{"formula": "NbV3O8", "sg": "C2", "xc": "r²SCAN+U", "net magnetization [Bohr magnetons per atom]": 0.3}
{"formula": "LaMgSi2", "sg": "I41/amd", "xc": "r2SCAN", "V/N [Å^3/atom]": 22}
{"formula": "MoO5Sb", "sg": "P1, No. 1", "xc": "r²SCAN+rVV10", "volumetric mass density [g/cm³]": 5.70, "energy relative to the most stable decomposition products [meV per atom]": 40, "crystal binding energy relative to isolated atoms [eV/atom]": 5.12}
{"formula": "mercury scandium chromium fluoride HgSc5Cr5F30", "sg": "I-4, No. 82", "xc": "r²SCAN+U", "G-modulus [GPa]": 47, "E [GPa]": 122}
{"formula": "titanium iron beryllium silicide Ti3Fe3BeSi2", "sg": "P-62m, No. 189", "xc": "r2SCAN", "volumetric mass density [g/cm³]": 5.47, "energy relative to the most stable decomposition products [meV per atom]": 50, "crystal binding energy relative to isolated atoms [eV/atom]": 5.07, "DOS at the Fermi level [per eV per atom]": 0.50}
{"formula": "Ga2O7SiSr2", "sg": "P2_1, No. 4", "xc": "G0W0@r²SCAN", "minimum direct gap from r²SCAN-based G₀W₀ [eV]": 6.52, "difference between the direct and fundamental band gaps (G0W0 from r2SCAN) [eV]": 0.17}
{"formula": "L12 Fe3Ge", "xc": "r2SCAN", "bulk modulus B0 [GPa]": 170}
{"formula": "manganese palladium telluride Mn3Pd4Te4", "sg": "P-43m, No. 215", "xc": "r2SCAN", "calculated energy gap [eV]": 0.0}
{"formula": "NaO5RuSi", "sg": "C2/c, No. 15", "xc": "r2SCAN", "V/N [Å^3/atom]": 11}
{"formula": "nickel palladium chloride NiPdCl4", "sg": "P2/m, No. 10", "xc": "r²SCAN+U", "calculated minimum vertical gap between the valence and conduction bands [eV]": 1.25}
{"formula": "AlPO4", "sg": "I-4", "case": "(110) surface", "xc": "r2SCAN", "surface formation energy [J/m2]": 0.3}
{"formula": "CsBH4", "sg": "F-43m", "case": "(100) surface", "xc": "r2SCAN", "surface formation energy [J/m2]": 0.1}